First-principles data

[AMSET (on r2SCAN's bands)] Y4In2O9 (space group Cmc21), wavelength: 213, thickness: 1200, diameter: 40, bias: 3, gap: HSE06, bands: semilocal: mobility of electrons in the photodiode = 78.9 cm²/(V s), mobility of holes in the photodiode = 3.2 cm²/(V s)
[a device simulation on DFT inputs] PtSiS3 (space group C2/m), wavelength: 355, thickness: 2000, diameter: 50, bias: 3, gap: HSE06, bands: semilocal, electron mobility: 300 (remark: with an input set by hand): mobility of electrons in the photodiode = 300.0 cm²/(V s)
[AMSET (on HSE06's bands)] ordered InAs0.6P0.4 (space group R3m), wavelength: 850, thickness: 1500, diameter: 30, bias: 3, gap: HSE06, bands: hse06: mobility of electrons in the photodiode = 5769.3 cm²/(V s), mobility of holes in the photodiode = 260.0 cm²/(V s)
[AMSET (on r2SCAN's bands)] ordered GeSe0.875S0.125 (space group P-1), wavelength: 670, thickness: 2500, diameter: 30, bias: 5, gap: HSE06, bands: semilocal, hole mobility: 60, shift: -0.2 (remark: with an input set by hand): mobility of electrons in the photodiode = 250.8 cm²/(V s)
[AMSET (on r2SCAN's bands)] CsGaSb2 (space group Pna21), wavelength: 670, thickness: 2000, diameter: 20, bias: 3, gap: HSE06, bands: semilocal: mobility of electrons in the photodiode = 32.3 cm²/(V s), mobility of holes in the photodiode = 15.6 cm²/(V s)
[AMSET (on r2SCAN's bands)] SrLaGaSnO6 (space group P2_1), wavelength: 248, thickness: 2000, diameter: 50, bias: 3, gap: HSE06, bands: semilocal, shift: 0.2 (remark: with an input set by hand): mobility of electrons in the photodiode = 75.6 cm²/(V s), mobility of holes in the photodiode = 5.3 cm²/(V s)
[AMSET (on HSE06's bands)] Si19As4 (space group P3m1), wavelength: 850, thickness: 600, diameter: 5, bias: 1.2, gap: HSE06, bands: hse06: mobility of electrons in the photodiode = 1966.6 cm²/(V s), mobility of holes in the photodiode = 790.3 cm²/(V s)
[AMSET (on HSE06's bands)] CuMg2AlTe4 (space group I-4), wavelength: 355, thickness: 2000, diameter: 80, bias: 5, gap: HSE06, bands: hse06: mobility of electrons in the photodiode = 639.5 cm²/(V s), mobility of holes in the photodiode = 67.9 cm²/(V s)
[AMSET (on r2SCAN's bands)] hafnium(IV) oxide (space group Pbca), wavelength: 213, thickness: 1200, diameter: 40, bias: 3, gap: HSE06, bands: semilocal: mobility of electrons in the photodiode = 22.4 cm²/(V s), mobility of holes in the photodiode = 11.2 cm²/(V s)
[AMSET (on r2SCAN's bands)] Ca4MgS5 (space group I4/m), wavelength: 248, thickness: 2000, diameter: 50, bias: 3, gap: HSE06, bands: semilocal: mobility of electrons in the photodiode = 26.3 cm²/(V s), mobility of holes in the photodiode = 9.0 cm²/(V s)
[AMSET (on r2SCAN's bands)] SbAsSe3 (space group P2_1/c), wavelength: 430, thickness: 500, diameter: 20, bias: 1.2, gap: HSE06, bands: semilocal: mobility of electrons in the photodiode = 16.6 cm²/(V s), mobility of holes in the photodiode = 45.7 cm²/(V s)
[AMSET (on HSE06's bands)] ScInTe3 (space group Cmc21): mobility of electrons in the photodiode = 57.4 cm²/(V s), mobility of holes in the photodiode = 118.0 cm²/(V s)
[AMSET (on r2SCAN's bands)] KNaZnIn2O5 (space group P3m1), wavelength: 248, thickness: 2000, diameter: 50, bias: 3, gap: HSE06, bands: semilocal: mobility of electrons in the photodiode = 139.4 cm²/(V s), mobility of holes in the photodiode = 7.2 cm²/(V s)
[AMSET (on r2SCAN's bands)] Ba4P6N12S (space group I-43m), wavelength: 248, thickness: 2000, diameter: 50, bias: 3, gap: HSE06, bands: semilocal: mobility of electrons in the photodiode = 143.1 cm²/(V s), mobility of holes in the photodiode = 7.6 cm²/(V s)
[AMSET (on r2SCAN's bands)] ordered CdGeAs0.5P1.5 (space group C2), wavelength: 670, thickness: 2000, diameter: 20, bias: 3, gap: HSE06, bands: semilocal, shift: 0.24 (remark: with an input set by hand): mobility of electrons in the photodiode = 3157.8 cm²/(V s), mobility of holes in the photodiode = 474.7 cm²/(V s)
[AMSET (on r2SCAN's bands)] TlMg2SbO6 (space group R3), wavelength: 266, thickness: 1000, diameter: 30, bias: 2, gap: HSE06, bands: semilocal, shift: 0.76 (remark: with an input set by hand): mobility of electrons in the photodiode = 118.3 cm²/(V s), mobility of holes in the photodiode = 3.5 cm²/(V s)
[AMSET (on r2SCAN's bands)] YSbO4 (space group C2/c), wavelength: 193, thickness: 1000, diameter: 30, bias: 2, gap: HSE06, bands: semilocal: mobility of electrons in the photodiode = 84.1 cm²/(V s), mobility of holes in the photodiode = 3.7 cm²/(V s)
[AMSET (on HSE06's bands)] CsZnInAs2 (space group I-4m2): mobility of electrons in the photodiode = 66.5 cm²/(V s), mobility of holes in the photodiode = 19.6 cm²/(V s)
[AMSET (on HSE06's bands)] CaCeAs2 (space group R-3m), wavelength: 850, thickness: 1500, diameter: 20, bias: 2, gap: HSE06, bands: hse06: mobility of electrons in the photodiode = 1.6 cm²/(V s), mobility of holes in the photodiode = 45.3 cm²/(V s)
[AMSET (on r2SCAN's bands)] CdSiO3 (space group C2/c), wavelength: 248, thickness: 2000, diameter: 80, bias: 5, gap: HSE06, bands: semilocal: mobility of electrons in the photodiode = 36.2 cm²/(V s), mobility of holes in the photodiode = 1.3 cm²/(V s)
[AMSET (on r2SCAN's bands)] Sr2CeS4 (space group Pbam): mobility of electrons in the photodiode = 0.2 cm²/(V s), mobility of holes in the photodiode = 2.3 cm²/(V s)
[AMSET (on r2SCAN's bands)] MgZn2N2 (space group P-3m1), wavelength: 470, thickness: 500, diameter: 20, bias: 1.2, gap: HSE06, bands: semilocal: mobility of electrons in the photodiode = 1034.8 cm²/(V s), mobility of holes in the photodiode = 35.6 cm²/(V s)
[AMSET (on r2SCAN's bands)] ZnGaAlO4 (space group Imma), wavelength: 213, thickness: 1000, diameter: 30, bias: 2, gap: HSE06, bands: semilocal: mobility of electrons in the photodiode = 269.7 cm²/(V s), mobility of holes in the photodiode = 16.0 cm²/(V s)
[AMSET (on r2SCAN's bands)] magnesium thioaluminate (space group R-3m): mobility of electrons in the photodiode = 59.8 cm²/(V s), mobility of holes in the photodiode = 6.1 cm²/(V s)
[AMSET (on HSE06's bands)] CaGa2Si2As2 (space group R-3m): mobility of electrons in the photodiode = 175.8 cm²/(V s), mobility of holes in the photodiode = 630.5 cm²/(V s)
[AMSET (on HSE06's bands)] RbCuSe (space group P6_3/mmc), wavelength: 980, thickness: 1500, diameter: 20, bias: 2, gap: HSE06, bands: hse06: mobility of electrons in the photodiode = 165.5 cm²/(V s), mobility of holes in the photodiode = 40.1 cm²/(V s)
[AMSET (on r2SCAN's bands)] zinc-blende InP (space group F-43m), wavelength: 670, thickness: 2000, diameter: 20, bias: 3, gap: HSE06, bands: semilocal: mobility of electrons in the photodiode = 3085.5 cm²/(V s), mobility of holes in the photodiode = 137.3 cm²/(V s)
[AMSET (on r2SCAN's bands)] TlAl2As3 (space group Cc), wavelength: 630, thickness: 600, diameter: 10, bias: 0.5, gap: HSE06, bands: semilocal: mobility of electrons in the photodiode = 1657.7 cm²/(V s), mobility of holes in the photodiode = 98.6 cm²/(V s)
[AMSET (on r2SCAN's bands)] tolovkite (IrSbS), wavelength: 355, thickness: 2000, diameter: 80, bias: 5, gap: HSE06, bands: semilocal: mobility of electrons in the photodiode = 32.5 cm²/(V s), mobility of holes in the photodiode = 165.0 cm²/(V s)
[AMSET (on r2SCAN's bands)] BaSnGePN5 (space group P2_12_12_1), wavelength: 248, thickness: 2000, diameter: 50, bias: 3, gap: HSE06, bands: semilocal: mobility of electrons in the photodiode = 75.3 cm²/(V s), mobility of holes in the photodiode = 5.6 cm²/(V s)
[AMSET (on r2SCAN's bands)] Hf3ON3Cl (space group R-3m), wavelength: 248, thickness: 2000, diameter: 50, bias: 3, gap: HSE06, bands: semilocal: mobility of electrons in the photodiode = 44.1 cm²/(V s), mobility of holes in the photodiode = 30.5 cm²/(V s)
[a device simulation on DFT inputs] In3AsP2 (space group Imm2), wavelength: 670, thickness: 2000, diameter: 20, bias: 3, gap: HSE06, bands: semilocal, electron mobility: 15000 (remark: with an input set by hand): mobility of electrons in the photodiode = 15000 cm²/(V s)